Simulation summary

Compound	Space group	System	Functional	Remark	Midgap formation energy [eV]
Ga27As26N	P1	Mn on Ga's site, site 1a at 0.7 0.38 0.38, in the growth that favours it most	r2SCAN with HSE06 band edges	further charges may be stable	0.24